Calculated properties

At the r²SCAN+U level, triclinic PbFeCr2F8 (P-1) shows an energy of formation of -2.59 eV/atom.
At the DFT (r2SCAN) level, hexagonal Hf3Zr3AuSb2 (P-62m) shows a permittivity at 633 nm (ε1) of 1.1 and a permittivity at 633 nm (ε2) of 20.
At the DFT (r2SCAN) level, tetragonal NbPt4Be3 (P4/mmm) shows a mean Bader charge (Nb) of 1.13 e, a mean Bader charge (Pt) of -1.51 e and a mean Bader charge (Be) of 1.64 e.
At the r²SCAN+rVV10 level, monoclinic YI4 (C2/m) shows a mean Bader basin volume (Y) of 15.8 Å³ and a mean Bader basin volume (I) of 50.6 Å³.
At the DFT (r2SCAN) level, Sc4WRu5 (P4/mmm) shows a unscreened plasma energy of free electrons of 4.89 eV, a least unscreened plasma energy over polarisations of 2.82 eV, a lowest plasmon of 11.51 eV, a sunlight absorbed by an opaque piece of 42 %, a daylight through a 10 nm film of 24 % and a width of hyperbolic range of 0.00 eV.
At the DFT (r2SCAN) level, cubic Co4InS8 (F-43m) shows an interband ε2 (0.5 eV) of 16, an interband ε2 (0.75 eV) of 6.6, an interband ε2 (1 eV) of 4.9, an interband ε2 (1.25 eV) of 6.2, an interband ε2 (1.5 eV) of 11 and an interband ε2 (2 eV) of 11.
According to DFT (r2SCAN), orthorhombic Ga2Al (Cmmm) has a mean Bader basin volume (Ga) of 18.4 Å³ and a mean Bader basin volume (Al) of 14.0 Å³.
According to DFT (r2SCAN), Y6MgIn3 (P21/m) has a states at the Fermi level per eV per atom of its element (Y 4d) of 0.94, a states at the Fermi level per eV per atom of its element (In 5s) of 0.016 and a states at the Fermi level per eV per atom of its element (In 5p) of 0.33.